Simulation summary

Q: What does r2SCAN+rVV10 give for LaSAt (R-3m)?
A: The electrons per atom (filled shells, La 5d) is 1.7, the electrons per atom (filled shells, La 4f) is 0.2, the band centre from the valence band top (filled shells, La 4f) is -1.24 eV, the electrons per atom (filled shells, S 3p) is 4.7, the band centre from the valence band top (filled shells, S 3p) is -1.95 eV and the electrons per atom (filled shells, At 6p) is 5.3.

Q: What does r2SCAN give for Cs2RbPaF8 (I-4m2)?
A: The electrons per atom (filled shells, Pa 5f) is 1.3, the band centre from the valence band top (filled shells, Pa 5f) is -1.28 eV, the electrons per atom (filled shells, F 2p) is 5.5 and the band centre from the valence band top (filled shells, F 2p) is -1.11 eV.

Q: What does r2SCAN+U give for barium cobalt rhodium oxide (Ba2CoRhO6) (I4/mmm, tetragonal)?
A: The electrons per atom (filled shells, Ba 5p) is 5.9, the band centre from the Fermi level (filled shells, Ba 5p) is -10.82 eV, the electrons per atom (filled shells, Co 3d) is 6.9, the band centre from the Fermi level (filled shells, Co 3d) is -5.07 eV, the electrons per atom (filled shells, Rh 4d) is 6.7 and the band centre from the Fermi level (filled shells, Rh 4d) is -4.44 eV.

Q: What does r2SCAN+rVV10 give for La5Sn2N2 (P4/mmm)?
A: The electrons per atom (filled shells, Sn 5p) is 3.1, the band centre from the Fermi level (filled shells, Sn 5p) is -1.49 eV, the electrons per atom (filled shells, N 2p) is 3.9 and the band centre from the Fermi level (filled shells, N 2p) is -2.82 eV.